According to r2SCAN meta-GGA, ordered Ti₂In₀.₅Ga₀.₅C [P6̄m2] has a field gradient Vzz (In) of -23.4 ×10²¹ V/m², a field gradient's asymmetry (In) of 0.00, a quadrupole coupling size (In) of 437 MHz, a highest NQR line (In) of 72.8 MHz, a field gradient Vzz (Ga) of -16.1 ×10²¹ V/m² and a field gradient's asymmetry (Ga) of 0.00.